crystal; symmetry; case; method; root-mean-square displacement of Sr along one axis at 298 K by PBEsol [Å]
BiCdSrH; P3m1, #156; element: Sr; PBEsol, harmonic; 0.148
BiSr3KO6; R-3c, #167; element: Sr; PBEsol, harmonic; 0.092